{"formula": "C2 Ru1 U2", "sg": "I4/mmm, No. 139", "xc": "DFT-r2SCAN", "absolute value of the spin moment μS at the U site (SOC included) [μB]": 0.76}
{"formula": "Br5 C1 K2 O1 Os1", "sg": "Pnma, No. 62", "xc": "r²SCAN+rVV10", "absolute value of the spin moment μS at the Os site (SOC included) [μB]": 0.40}